{"compound": "bare AlN(10-10)", "system": "ordered monolayer of the carboxylic acid C3H6O2 (R-COOH → RCOO* + H*, R = ethyl, H* on a surface anion), 4.32 molecules per nm², 2 per cell", "method": "rev-vdW-DF2", "average number of bonds to the surface [per molecule]": 1.5, "mean d(O_mol–Al_surf) [Å]": 1.84}